hexagonal Co in P63/mmc, [0001]-oriented step edge on the (10-10) face, vicinal surface: (6-1-50), unreconstructed, step height: one layer, terrace width: 13.5 Å, terrace termination: short d12, edge termination: 2nd lowest PBEsol energy, min. CN: 5 (Co) | PBEsol (remark: the same calculation in r2SCAN+rVV10 missed its lab check) | ledge formation energy per edge repeat unit: 1104 meV | formation energy per unit length of step edge: 278.8 meV/Å
cubic Pt in Fm-3m, [011]-oriented step edge on the (100) face, vicinal model: unreconstructed (3 -1 1), single-height steps, terrace width = 4.2 Å | PBEsol (remark: the same calculation in r2SCAN+rVV10 missed its lab check) | ledge formation energy per edge repeat unit: 134 meV | formation energy per unit length of step edge: 48.2 meV/Å
cubic Rh in Fm-3m, [1-10]-oriented step edge on the (110) face, vicinal model: unreconstructed (7 7 -1), single-height steps, terrace width = 13.2 Å | RPBE on rescaled PBEsol geometries (remark: the same calculation in r2SCAN+rVV10 missed its lab check; not converged with the slab's thickness or the k-mesh) | ledge formation energy per edge repeat unit: -5 meV | formation energy per unit length of step edge: -1.8 meV/Å
cubic Ni in Fm-3m, [010]-oriented step edge on the (100) face, vicinal model: unreconstructed (301), single-height steps, terrace width = 5.2 Å | RPBE on rescaled PBEsol geometries (remark: the same calculation in r2SCAN+rVV10 missed its lab check) | ledge formation energy per edge repeat unit: 312 meV | formation energy per unit length of step edge: 87.9 meV/Å